First-principles data

monoclinic Ag₃Ni₃TeO₈ [C2/m, No. 12] by r2SCAN+U → plasma frequency 1.60 eV, rms Fermi velocity 2.41 ×10⁵ m/s, resistivity times mean free path 47.3 ×10⁻¹⁶ Ω m², lowest plasma frequency 1.52 eV, highest plasma frequency 1.67 eV, resistivity times mean free path along best axis 44.0 ×10⁻¹⁶ Ω m²
orthorhombic SrCa₆Ni₂ [Immm, No. 71] by r2SCAN → volume 33.6 Å³ per atom